formula	symmetry	functional	result
hexagonal NiLuZn	P6̄2m	DFT (PBEsol)	stiffness matrix element C33 122.9 GPa; stiffness matrix element C44 54.99 GPa; Poisson's ratio (Hill) 0.392; polycrystalline P-wave velocity 3.717 km s⁻¹; transverse elastic wave velocity in the polycrystal 1.569 km s⁻¹; θD from elastic constants 208.2 K
K2NaTa3O9	P-3m1	DFT (PBEsol)	stiffness matrix element C33 327.4 GPa; stiffness matrix element C44 156.5 GPa; Poisson's ratio (Hill) 0.247; polycrystalline P-wave velocity 7.286 km s⁻¹; transverse elastic wave velocity in the polycrystal 4.223 km s⁻¹; θD from elastic constants 600.6 K
TaZr4Zn3	P4/mmm	DFT (PBEsol)	stiffness matrix element C33 133.9 GPa; stiffness matrix element C44 69.00 GPa; Poisson's ratio (Hill) 0.374
tetragonal Ca₂Ag₂SeTeF₂	P4mm	PBE0	stiffness matrix element C33 79.96 GPa; stiffness matrix element C44 26.60 GPa; Poisson's ratio (Hill) 0.303; polycrystalline P-wave velocity 4.073 km s⁻¹; transverse elastic wave velocity in the polycrystal 2.167 km s⁻¹; θD from elastic constants 266.6 K
MgHgSn2P4	I-4	DFT (PBEsol)	stiffness matrix element C33 85.69 GPa; stiffness matrix element C44 38.04 GPa; ω_max(Γ) of the simulation cell 361.9 1/cm; Poisson's ratio (Hill) 0.307; polycrystalline P-wave velocity 4.536 km s⁻¹; transverse elastic wave velocity in the polycrystal 2.391 km s⁻¹
tetragonal LiLu₂AuO₂Te₂	P4̄m2	DFT (PBEsol)	stiffness matrix element C33 110.2 GPa; stiffness matrix element C44 27.14 GPa; Poisson's ratio (Hill) 0.298; polycrystalline P-wave velocity 3.658 km s⁻¹; transverse elastic wave velocity in the polycrystal 1.962 km s⁻¹; θD from elastic constants 246.4 K
rhombohedral Pd₃WSe₅	R3	DFT (PBEsol)	stiffness matrix element C33 134.1 GPa; stiffness matrix element C44 10.11 GPa; Poisson's ratio (Hill) 0.407; polycrystalline P-wave velocity 3.714 km s⁻¹; transverse elastic wave velocity in the polycrystal 1.468 km s⁻¹; θD from elastic constants 188.0 K
tetragonal CdSc₂O₄	P4̄2m	B3LYP	stiffness matrix element C33 95.94 GPa; stiffness matrix element C44 33.72 GPa; Poisson's ratio (Hill) 0.349
tetragonal Sr₁₀MgCd	I4/mmm	r2SCAN meta-GGA	stiffness matrix element C33 16.10 GPa; stiffness matrix element C44 10.30 GPa; Poisson's ratio (Hill) 0.289; polycrystalline P-wave velocity 2.844 km s⁻¹; transverse elastic wave velocity in the polycrystal 1.550 km s⁻¹; θD from elastic constants 140.4 K
trigonal MoSiC₂	P3m1	DFT (PBEsol)	stiffness matrix element C33 477.3 GPa; stiffness matrix element C44 61.53 GPa; Poisson's ratio (Hill) 0.336; polycrystalline P-wave velocity 7.962 km s⁻¹; transverse elastic wave velocity in the polycrystal 3.959 km s⁻¹; θD from elastic constants 588.5 K
tetragonal Zr₃Au₂In	P4/mmm	HSE06 hybrid DFT	stiffness matrix element C33 186.2 GPa; stiffness matrix element C44 75.48 GPa; Poisson's ratio (Hill) 0.363; polycrystalline P-wave velocity 4.013 km s⁻¹; transverse elastic wave velocity in the polycrystal 1.860 km s⁻¹; θD from elastic constants 228.6 K
Al4AsSb3	P3m1	DFT (PBEsol)	stiffness matrix element C33 117.7 GPa; stiffness matrix element C44 23.65 GPa; Poisson's ratio (Hill) 0.278; Vickers hardness (empirical model) 4.466 GPa; polycrystalline P-wave velocity 4.839 km s⁻¹; transverse elastic wave velocity in the polycrystal 2.682 km s⁻¹
rhombohedral BaSrBiBr	R3̄m	DFT (PBEsol)	stiffness matrix element C33 31.72 GPa; stiffness matrix element C44 15.57 GPa; ω_max(Γ) of the simulation cell 124.0 1/cm; Poisson's ratio (Hill) 0.324; polycrystalline P-wave velocity 2.777 km s⁻¹; transverse elastic wave velocity in the polycrystal 1.419 km s⁻¹
ThOsH6	R-3m	PBEsol+SOC	stiffness matrix element C33 151.8 GPa; stiffness matrix element C44 53.81 GPa; Poisson's ratio (Hill) 0.256; polycrystalline P-wave velocity 4.275 km s⁻¹; transverse elastic wave velocity in the polycrystal 2.449 km s⁻¹; θD from elastic constants 399.9 K
tetragonal Ti₃NiRh₂	P4/mmm	DFT (PBEsol)	stiffness matrix element C33 241.2 GPa; stiffness matrix element C44 58.62 GPa; Poisson's ratio (Hill) 0.389; polycrystalline P-wave velocity 5.694 km s⁻¹; transverse elastic wave velocity in the polycrystal 2.428 km s⁻¹; θD from elastic constants 339.1 K
hexagonal W₂P₃	P6̄m2	optPBE-vdW	stiffness matrix element C33 403.0 GPa; stiffness matrix element C44 93.83 GPa; Poisson's ratio (Hill) 0.274; polycrystalline P-wave velocity 5.581 km s⁻¹; transverse elastic wave velocity in the polycrystal 3.115 km s⁻¹; θD from elastic constants 409.1 K
Be2Mg2SeTe3	P-4m2	DFT-LDA	stiffness matrix element C33 85.39 GPa; stiffness matrix element C44 17.67 GPa; Poisson's ratio (Hill) 0.335; polycrystalline P-wave velocity 4.228 km s⁻¹; transverse elastic wave velocity in the polycrystal 2.105 km s⁻¹; θD from elastic constants 240.7 K
trigonal Cu₂Al₃	P3̄m1	DFT (PBEsol)	stiffness matrix element C33 230.3 GPa; stiffness matrix element C44 49.77 GPa; Poisson's ratio (Hill) 0.306; polycrystalline P-wave velocity 6.122 km s⁻¹; transverse elastic wave velocity in the polycrystal 3.239 km s⁻¹; θD from elastic constants 441.8 K
tetragonal YFe₂Ga₂C	P4/mmm	HISS	stiffness matrix element C33 247.6 GPa; stiffness matrix element C44 123.7 GPa; Poisson's ratio (Hill) 0.213; polycrystalline P-wave velocity 6.756 km s⁻¹; transverse elastic wave velocity in the polycrystal 4.078 km s⁻¹; θD from elastic constants 568.3 K
tetragonal CaPdAgSi₂	I4̄m2	DFT (PBEsol)	stiffness matrix element C33 177.0 GPa; stiffness matrix element C44 51.53 GPa; direction-averaged Drude plasma frequency 5.376 eV; basal-plane Drude plasma energy ħω_p 4.981 eV; c-axis Drude plasma frequency 6.089 eV; direction-averaged ρλ 11.93 10⁻¹⁶ Ω m²
tetragonal PtPdNi₂Si₂	P4mm	DFT (PBEsol)	stiffness matrix element C33 387.7 GPa; stiffness matrix element C44 76.11 GPa; direction-averaged Drude plasma frequency 3.585 eV; basal-plane Drude plasma energy ħω_p 3.752 eV; c-axis Drude plasma frequency 3.226 eV; direction-averaged ρλ 27.32 10⁻¹⁶ Ω m²
GaAl5N3As3	P3m1	DFT (PBEsol)	stiffness matrix element C33 191.1 GPa; stiffness matrix element C44 42.80 GPa; Poisson's ratio (Hill) 0.307; polycrystalline P-wave velocity 6.312 km s⁻¹; transverse elastic wave velocity in the polycrystal 3.333 km s⁻¹; θD from elastic constants 441.1 K
tetragonal Hg₂SnSiAs₄	I4̄2m	DFT (PBEsol)	stiffness matrix element C33 83.17 GPa; stiffness matrix element C44 31.65 GPa; Poisson's ratio (Hill) 0.333; polycrystalline P-wave velocity 3.649 km s⁻¹; transverse elastic wave velocity in the polycrystal 1.828 km s⁻¹; θD from elastic constants 206.1 K
tetragonal PtNi₃Si₂	P4mm	DFT (PBEsol)	stiffness matrix element C33 391.3 GPa; stiffness matrix element C44 54.17 GPa; direction-averaged Drude plasma frequency 3.420 eV; basal-plane Drude plasma energy ħω_p 3.611 eV; c-axis Drude plasma frequency 3.002 eV; direction-averaged ρλ 25.28 10⁻¹⁶ Ω m²